DFT results

When the reaction Ru(tmm)(CO)3(g) + 1/4 chd(g) → Ru(s) + 2/3 C6H6(g) + CH3CCH(g) + 3/2 CO2(g) (chd: 1,3-cyclohexadiene, tmm: trimethylenemethane) is calculated with rev-vdW-DF2 (remark: this method missed its lab check, putting depositions too far uphill), the electronic reaction energy is 0.14 eV, the reaction free energy with each gas at 1 bar (200 °C) is -1.13 eV, the reaction free energy with each gas at 1 bar (300 °C) is -1.38 eV and the reaction free energy with each gas at 1 bar (400 °C) is -1.62 eV.

We ran rev-vdW-DF2 on the reaction 3 [AlCl3]2(g) + 1/2 [ScBr3]2(g) + 6 H2(g) → Al3Sc(s) + 3 AlBrCl2(g) + 12 HCl(g) (remark: this method missed its lab check, putting depositions too far uphill) and found that its electronic reaction energy is 16.23 eV, its reaction free energy with each gas at 1 bar (200 °C) is 12.06 eV, its reaction free energy with each gas at 1 bar (300 °C) is 11.22 eV and its reaction free energy with each gas at 1 bar (400 °C) is 10.40 eV.

When the reaction Rh(acac)(CO)2(g) → Rh(s) + CH2CO(g) + C2H2(g) + 3 CO(g) + 3/2 H2(g) (acac: acetylacetonate) is calculated with optB88-vdW//rev-vdW-DF2 (remark: this method missed its lab check, putting depositions too far uphill), the electronic reaction energy is 6.75 eV, the reaction free energy with each gas at 1 bar (200 °C) is 2.20 eV, the reaction free energy with each gas at 1 bar (300 °C) is 1.39 eV and the reaction free energy with each gas at 1 bar (400 °C) is 0.59 eV.

When the reaction Mo(CH2CHCH2)Cp(CO)2(g) + 16/3 O3(g) → Mo(s) + 8 CO2(g) + 2 CO(g) + 5 H2(g) is calculated with RPBE//rev-vdW-DF2 (remark: this method missed its lab check, putting depositions too far uphill), the electronic reaction energy is -37.79 eV, the reaction free energy with each gas at 1 bar (200 °C) is -43.86 eV, the reaction free energy with each gas at 1 bar (300 °C) is -44.97 eV and the reaction free energy with each gas at 1 bar (400 °C) is -46.08 eV.

When the reaction 4 Ru(acac)3(g) + 26 Al(CH3)2Cl(g) + 12 H2(g) → Ru4Al13(s) + 13 Al(CH3)Cl2(g) + 6 CH3CCC(CH3)O(g) + 6 CH3CHO(g) + 6 CH3CCH(g) + 39 CH3(g) + 12 H2O(g) (acac: acetylacetonate) is calculated with rev-vdW-DF2 (remark: this method missed its lab check, putting depositions too far uphill), the electronic reaction energy is 84.46 eV, the reaction free energy with each gas at 1 bar (200 °C) is 51.45 eV, the reaction free energy with each gas at 1 bar (300 °C) is 45.21 eV and the reaction free energy with each gas at 1 bar (400 °C) is 39.06 eV.

We ran optB88-vdW//rev-vdW-DF2 on the reaction Ti(CH3)2Cp2(g) + 7/2 [AlCl3]2(g) + 17/2 H2(g) → Al3Ti(s) + 2 AlCp(g) + 2 Al(CH3)Cl2(g) + 17 HCl(g) (remark: this method missed its lab check, putting depositions too far uphill) and found that its electronic reaction energy is 24.24 eV, its reaction free energy with each gas at 1 bar (200 °C) is 17.90 eV, its reaction free energy with each gas at 1 bar (300 °C) is 16.63 eV and its reaction free energy with each gas at 1 bar (400 °C) is 15.38 eV.

When the reaction Mo(N(CH3)2)4(g) + 2 SiH3N(CH3)2(g) → MoSi2(s) + 6 HN(CH3)2(g) is calculated with r2SCAN+rVV10//rev-vdW-DF2 (remark: this method missed its lab check, putting depositions too far uphill), the electronic reaction energy is -3.11 eV, the reaction free energy with each gas at 1 bar (200 °C) is -4.63 eV, the reaction free energy with each gas at 1 bar (300 °C) is -5.03 eV and the reaction free energy with each gas at 1 bar (400 °C) is -5.42 eV.

When the reaction Ni(Me-amd)2(g) + 2 Al(CH3)3(g) → Ni(s) + 2 Al(Me-amd)(CH3)2(g) + 1/3 C2H2(g) + 4/3 CH4(g) (Me-amd: N,N'-dimethylacetamidinate) is calculated with optB88-vdW//rev-vdW-DF2 (remark: this method missed its lab check, putting depositions too far uphill), the electronic reaction energy is -3.79 eV, the reaction free energy with each gas at 1 bar (200 °C) is -3.97 eV, the reaction free energy with each gas at 1 bar (300 °C) is -4.01 eV and the reaction free energy with each gas at 1 bar (400 °C) is -4.06 eV.

When the reaction Co(iPr-amd)2(g) + 2 SiH3CH3(g) → CoSi2(s) + 2 CH3CCH(g) + 4 CH3CN(g) + 2 C2H4(g) + 9 H2(g) (iPr-amd: N,N'-diisopropylacetamidinate) is calculated with r2SCAN+rVV10//rev-vdW-DF2 (remark: this method missed its lab check, putting depositions too far uphill), the electronic reaction energy is 12.46 eV, the reaction free energy with each gas at 1 bar (200 °C) is 0.94 eV, the reaction free energy with each gas at 1 bar (300 °C) is -1.05 eV and the reaction free energy with each gas at 1 bar (400 °C) is -3.05 eV.

When the reaction 1/2 [IrCl3]2(g) + 3/2 HCHO(g) → Ir(s) + 3/2 CO(g) + 3 HCl(g) is calculated with rev-vdW-DF2 (remark: this method missed its lab check, putting depositions too far uphill), the electronic reaction energy is -1.29 eV, the reaction free energy with each gas at 1 bar (200 °C) is -3.13 eV, the reaction free energy with each gas at 1 bar (300 °C) is -3.46 eV and the reaction free energy with each gas at 1 bar (400 °C) is -3.79 eV.

We ran r2SCAN+rVV10//rev-vdW-DF2 on the reaction 10/13 Al3Ta(s) + Ta(CH3)3Cl2(g) → 0.4103 Al4C3(s) + 2/3 AlCl3(s) + 23/13 TaC(s) + 9/2 H2(g) (remark: this method missed its lab check, putting depositions too far uphill) and found that its electronic reaction energy is -2.38 eV, its reaction free energy with each gas at 1 bar (200 °C) is -4.56 eV, its reaction free energy with each gas at 1 bar (300 °C) is -4.84 eV and its reaction free energy with each gas at 1 bar (400 °C) is -5.14 eV.

We ran RPBE//rev-vdW-DF2 on the reaction 3 Rh(C2H4)2Cp(g) + 4/3 Si3H8(g) → Rh3Si4(s) + 3 CpH(g) + 6 C2H4(g) + 23/6 H2(g) (remark: this method missed its lab check, putting depositions too far uphill) and found that its electronic reaction energy is -5.11 eV, its reaction free energy with each gas at 1 bar (200 °C) is -10.69 eV, its reaction free energy with each gas at 1 bar (300 °C) is -11.79 eV and its reaction free energy with each gas at 1 bar (400 °C) is -12.87 eV.

When the reaction Ti(C6H6)2(g) + 2 SiH4(g) → TiSi2(s) + 2 C6H6(g) + 4 H2(g) is calculated with optB88-vdW//rev-vdW-DF2 (remark: this method missed its lab check, putting depositions too far uphill), the electronic reaction energy is -1.65 eV, the reaction free energy with each gas at 1 bar (200 °C) is -3.32 eV, the reaction free energy with each gas at 1 bar (300 °C) is -3.65 eV and the reaction free energy with each gas at 1 bar (400 °C) is -3.99 eV.

When the reaction 21 NiSi(s) + NiCp2(g) → 11 Ni2Si(s) + 10 SiC(s) + 5 H2(g) is calculated with rev-vdW-DF2 (remark: this method missed its lab check, putting depositions too far uphill), the electronic reaction energy is -5.18 eV, the reaction free energy with each gas at 1 bar (200 °C) is -7.86 eV, the reaction free energy with each gas at 1 bar (300 °C) is -8.22 eV and the reaction free energy with each gas at 1 bar (400 °C) is -8.56 eV.

We ran RPBE//rev-vdW-DF2 on the reaction 1/2 NiSi(s) + SiH2I2(g) → 1/2 NiSi2(s) + 1/2 SiI4(g) + H2(g) (remark: not checked against measurements) and found that its electronic reaction energy is 0.05 eV, its reaction free energy with each gas at 1 bar (200 °C) is -0.13 eV, its reaction free energy with each gas at 1 bar (300 °C) is -0.16 eV and its reaction free energy with each gas at 1 bar (400 °C) is -0.19 eV.

When the reaction Ni(tmeda)Cl2(g) + 3 SiH2Cl2(g) → NiSi2(s) + tmeda(g) + SiCl2(g) + 6 HCl(g) (tmeda: tetramethylethylenediamine) is calculated with optB88-vdW//rev-vdW-DF2 (remark: this method missed its lab check, putting depositions too far uphill), the electronic reaction energy is 4.40 eV, the reaction free energy with each gas at 1 bar (200 °C) is 1.51 eV, the reaction free energy with each gas at 1 bar (300 °C) is 0.96 eV and the reaction free energy with each gas at 1 bar (400 °C) is 0.40 eV.

We ran r2SCAN+rVV10//rev-vdW-DF2 on the reaction NbCl5(g) + 13/2 SiH2I2(g) → NbSi2(s) + 5/4 SiCl4(g) + 13/4 SiI4(g) + 13/2 H2(g) (remark: this method missed its lab check, putting depositions too far uphill) and found that its electronic reaction energy is -2.29 eV, its reaction free energy with each gas at 1 bar (200 °C) is -3.48 eV, its reaction free energy with each gas at 1 bar (300 °C) is -3.69 eV and its reaction free energy with each gas at 1 bar (400 °C) is -3.91 eV.

When the reaction 3 IrCp(CO)2(g) + 5 SiH3N(CH3)2(g) → Ir3Si5(s) + 4 CpH(g) + 5 HCN(g) + 6 CO(g) + 31/2 H2(g) is calculated with r2SCAN+rVV10//rev-vdW-DF2 (remark: this method missed its lab check, putting depositions too far uphill), the electronic reaction energy is 13.11 eV, the reaction free energy with each gas at 1 bar (200 °C) is -3.36 eV, the reaction free energy with each gas at 1 bar (300 °C) is -6.20 eV and the reaction free energy with each gas at 1 bar (400 °C) is -9.05 eV.

When the reaction TiI4(g) + 4/3 SiH3N(CH3)2(g) → TiSi(s) + 1/3 SiI4(g) + 4/3 HN(CH3)2(g) + 8/3 HI(g) is calculated with r2SCAN+rVV10//rev-vdW-DF2 (remark: this method missed its lab check, putting depositions too far uphill), the electronic reaction energy is 2.36 eV, the reaction free energy with each gas at 1 bar (200 °C) is 1.23 eV, the reaction free energy with each gas at 1 bar (300 °C) is 1.00 eV and the reaction free energy with each gas at 1 bar (400 °C) is 0.78 eV.

We ran RPBE//rev-vdW-DF2 on the reaction 2 NiCp(NO)(g) + 2 SiHCl3(g) + H2(g) → Ni2Si(s) + SiCl4(g) + 2 CpH(g) + 2 NO(g) + 2 HCl(g) (remark: this method missed its lab check, putting depositions too far uphill) and found that its electronic reaction energy is 1.98 eV, its reaction free energy with each gas at 1 bar (200 °C) is 0.53 eV, its reaction free energy with each gas at 1 bar (300 °C) is 0.23 eV and its reaction free energy with each gas at 1 bar (400 °C) is -0.06 eV.

We ran rev-vdW-DF2 on the reaction Ir(EtCp)(cod)(g) + AlI3(g) + 9/2 H2(g) → IrAl(s) + 15/2 C2H4(g) + 3/2 I2(g) (cod: 1,5-cyclooctadiene) (remark: this method missed its lab check, putting depositions too far uphill) and found that its electronic reaction energy is 3.15 eV, its reaction free energy with each gas at 1 bar (200 °C) is 0.62 eV, its reaction free energy with each gas at 1 bar (300 °C) is 0.03 eV and its reaction free energy with each gas at 1 bar (400 °C) is -0.54 eV.

When the reaction Ru(EtCp)2(g) → Ru(s) + 19/2 C(s) + 9/2 CH4(g) is calculated with optB88-vdW//rev-vdW-DF2 (remark: this method missed its lab check, putting depositions too far uphill), the electronic reaction energy is -4.96 eV, the reaction free energy with each gas at 1 bar (200 °C) is -7.26 eV, the reaction free energy with each gas at 1 bar (300 °C) is -7.68 eV and the reaction free energy with each gas at 1 bar (400 °C) is -8.08 eV.

We ran rev-vdW-DF2 on the reaction TaCl5(g) + 2 SiCl4(g) + 13/2 H2(g) → TaSi2(s) + 13 HCl(g) (remark: this method missed its lab check, putting depositions too far uphill) and found that its electronic reaction energy is 8.48 eV, its reaction free energy with each gas at 1 bar (200 °C) is 5.86 eV, its reaction free energy with each gas at 1 bar (300 °C) is 5.31 eV and its reaction free energy with each gas at 1 bar (400 °C) is 4.76 eV.

When the reaction Ta((CH3)3CN)(N(CH3)2)3(g) + 6 Al(CH3CH(CH2)CH3)3(g) → Al3Ta(s) + 3 Al(CH3CH(CH2)CH3)2(N(CH3)2)(g) + (CH3)3CNH2(g) + 5 CH3CH(CH3)CH3(g) + 7 CH3C(CH2)CH3(g) is calculated with rev-vdW-DF2 (remark: this method missed its lab check, putting depositions too far uphill), the electronic reaction energy is -0.54 eV, the reaction free energy with each gas at 1 bar (200 °C) is -7.28 eV, the reaction free energy with each gas at 1 bar (300 °C) is -8.61 eV and the reaction free energy with each gas at 1 bar (400 °C) is -9.92 eV.